In the lab, In0.5Ga0.5As (alloy) shows a band gap of 0.8 eV (polycrystal, 100 K, direct, n = 5e16 to 2.5e18 cm-3, photoconductivity). Within HSE06 hybrid DFT, ordered In0.5Ga0.5As in P3m1 is found to have a computed bandgap of 0.2 eV.
When SrTiO3 (Pm-3m) is measured, the band gap is 3.2 eV (cubic perovskite). cubic perovskite strontium titanium trioxide was studied in GW (G0W0@PBEsol), where its computed bandgap equals 3.3 eV.
Within GLLB-SC, α-disodium disulfide (+2.4% biaxial strain parallel to (0001)) is found to have a computed bandgap of 2.3 eV.
lithium orthoantimonate (Li3SbO4) in I4/mmm was studied in DFT (PBE), where its computed bandgap equals 1.3 eV.
As measured, unstrained GaP0.5As0.5 (alloy, F-43m) has a band gap of 2.05 eV. Within HSE06@PBE, Ga2PAs in P3m1 (+2.4% biaxial strain in the (0001) plane, other dimensions held) is found to have a computed bandgap of 1.3 eV.
Li3BiS3 in R3c (at 20 GPa) was studied in PW91, where its computed bandgap equals 1.7 eV.
Within GW (G0W0@PBE), SnPtS4 in P2/m is found to have a computed bandgap of 1.4 eV.
ZrPbS in P4/nmm (-1.5% biaxial strain parallel to (001)) was studied in DFT (PBEsol), where its computed bandgap equals 0.0 eV.
Experiment gives unstrained As2Se3 (amorphous) an optical gap of 1.76 eV (300 K, liquid quenched). diarsenic triselenide (As2Se3) in C2/m (+1% axial strain in the [001] direction) was studied in HSE06@PBE (remark: doubtful: the k-points may have missed a band edge, or a crossing of bands), where its computed bandgap equals 0.9 eV.
LaOH in Fddd (at 3 GPa) was studied in HSE06 hybrid DFT, where its computed bandgap equals 3.2 eV.
rubidium hydride (RbH) in Fm-3m (constrained to the KH lattice) was studied in r2SCAN meta-GGA, where its computed bandgap equals 3.2 eV.
Experimentally, AuSn2 (Pbca) has a band gap of 0 eV (a metal, no gap). AuSn2 in I4/mmm was studied in DFT (PBEsol), where its computed bandgap equals 0.0 eV.